* Ga6N2P3Sb [Pm]: OFR2 DOS within ~0.4 eV of EF 0.090 states/eV per atom
* GaB5P6 [No. 156], (10-10) in-plane biaxial strain of +3%: HSE06 hybrid DFT DOS within ~0.4 eV of EF 0.037 states/eV per atom
* Ti4InAs3 [No. 194], (11-20) in-plane biaxial strain of +3%: mBEEF DOS within ~0.4 eV of EF 0.675 states/eV per atom
* Mo6Ni7 [R-3m], +1% uniaxial strain along [1-100]: GGA-PBEsol DOS within ~0.4 eV of EF 1.189 states/eV per atom, strain energy 0.975 meV per atom, uniaxial stress σ (positive in tension) 2.492 GPa
* Sr2PtAuGa12 [No. 139], (100) in-plane biaxial strain of +1%: r2SCAN+SOC DOS within ~0.4 eV of EF 0.270 states/eV per atom
* CoPd2Ni9 [No. 139], I4/mmm-ordered, unlike-pair fraction 67%: BEEF-vdW DOS within ~0.4 eV of EF 1.417 states/eV per atom, near-EF spin polarization -70.40 %, maximum local spin moment 1.843 μB
* Ti2TaMoC3 [No. 2], +1% equibiaxial strain in (010), other strain components zero: GGA-PBEsol DOS within ~0.4 eV of EF 0.436 states/eV per atom, strain energy 3.906 meV per atom, average in-plane stress (tensile positive) 5.293 GPa
* Ru2Co3Si10 [No. 166], at 2.5 GPa: LAK DOS within ~0.4 eV of EF 0.358 states/eV per atom
* V2Pd2GeSi [No. 26], keeping the Ta2Pd2GeSi lattice: r2SCAN meta-GGA DOS within ~0.4 eV of EF 0.741 states/eV per atom, near-EF spin polarization 21.77 %, Voigt–Reuss–Hill shear modulus 54.31 GPa, E_VRH 138.2 GPa, maximum local spin moment 1.750 μB, Voigt-Reuss-Hill Poisson ratio ν_VRH 0.272
* LiSmS2 [No. 166]: v2-sregTM DOS within ~0.4 eV of EF 0.821 states/eV per atom, near-EF spin polarization 99.36 %, maximum local spin moment 5.008 μB
* Sc3CoAg2 [No. 65]: HISS DOS within ~0.4 eV of EF 0.510 states/eV per atom
* CsPdAu3C6N6 [No. 149]: vdW-DF3-opt2 (remark: doubtful: the average over energy may be far from the value at the Fermi level itself, and can even change the other way) DOS within ~0.4 eV of EF 0.330 states/eV per atom